{"formula": "4H-SiC", "sg": "P63mc", "case": "Cd on Si's site, 4H polytype, charge -1, spin 1/2, on the hexagonal site of Si, about C1 symmetry, nucleus: Si with 4 C at 1.84 to 1.89 Å, 1.84 Å from the atom with the most spin, mean of 2 alike", "xc": "HSE06 hybrid DFT", "remark": "the isotropic part lacks core polarization", "²⁹Si HFC Axx (principal value of smallest magnitude) [MHz]": 22.8, "²⁹Si hyperfine parameter A2 (principal values ordered by magnitude) [MHz]": 23.5, "²⁹Si HF tensor principal value Aii (largest in magnitude) [MHz]": 23.8}